{"formula": "Zr3Pd3Sb4 (zirconium palladium antimonide)", "sg": "#220", "xc": "r2SCAN meta-GGA", "electron density of states mass [m_e]": 0.75, "effective density of conduction states at 300 K [per cm³]": 1.6e+19, "distance to the next conduction band [eV]": 0.00, "hole mass [m_e]": 1.3, "hole density of states mass [m_e]": 7.2, "effective density of valence states at 300 K [per cm³]": 4.9e+20}
{"formula": "CdMnV2O7 (cadmium manganese vanadium oxide)", "sg": "#5", "xc": "r²SCAN+U", "electron density of states mass [m_e]": 4.7, "effective density of conduction states at 300 K [per cm³]": 2.5e+20, "distance to the next conduction band of its spin [eV]": 0.08, "hole mass [m_e]": 12, "hole density of states mass [m_e]": 14, "effective density of valence states at 300 K [per cm³]": 1.3e+21}
{"formula": "TiVO4 (titanium vanadium oxide)", "sg": "#8", "xc": "r²SCAN+U", "electron density of states mass [m_e]": 3.4, "effective density of conduction states at 300 K [per cm³]": 1.6e+20, "distance to the next conduction band of its spin [eV]": 0.49, "distance to the conduction bottom of the other spin [eV]": 0.41, "hole mass [m_e]": 4.0, "hole density of states mass [m_e]": 5.0}
{"formula": "ordered Cs0.25Rb0.75Br", "sg": "#65", "xc": "r²SCAN+rVV10", "electron density of states mass [m_e]": 0.38, "effective density of conduction states at 300 K [per cm³]": 5.9e+18, "distance to the next conduction band [eV]": 0.82, "hole mass [m_e]": 3.2, "hole density of states mass [m_e]": 7.0, "effective density of valence states at 300 K [per cm³]": 4.7e+20}
{"formula": "SbAs", "sg": "#198", "xc": "r²SCAN+rVV10", "electron density of states mass [m_e]": 2.5, "effective density of conduction states at 300 K [per cm³]": 1e+20, "distance to the next conduction band [eV]": 0.40, "hole mass [m_e]": 0.26, "hole density of states mass [m_e]": 1.5, "effective density of valence states at 300 K [per cm³]": 4.7e+19}
{"formula": "SrPd4O8 (strontium palladium oxide)", "sg": "#166", "xc": "r2SCAN meta-GGA", "electron density of states mass [m_e]": 13, "effective density of conduction states at 300 K [per cm³]": 1.2e+21, "distance to the next conduction band of its spin [eV]": 0.00, "hole mass [m_e]": 4.0, "hole density of states mass [m_e]": 6.5, "effective density of valence states at 300 K [per cm³]": 4.1e+20}
{"formula": "CeRhSb (cerium rhodium antimonide)", "sg": "#216", "xc": "r2SCAN meta-GGA", "electron density of states mass [m_e]": 35, "effective density of conduction states at 300 K [per cm³]": 5.2e+21, "distance to the next conduction band [eV]": 0.06, "hole mass [m_e]": 1.0, "hole density of states mass [m_e]": 3.7, "effective density of valence states at 300 K [per cm³]": 1.8e+20}
{"formula": "Na3MnSiO4(CO3)", "sg": "#11", "xc": "r²SCAN+U", "electron density of states mass [m_e]": 5.0, "effective density of conduction states at 300 K [per cm³]": 2.8e+20, "distance to the next conduction band of its spin [eV]": 0.01, "hole mass [m_e]": 11, "hole density of states mass [m_e]": 13, "effective density of valence states at 300 K [per cm³]": 1.1e+21}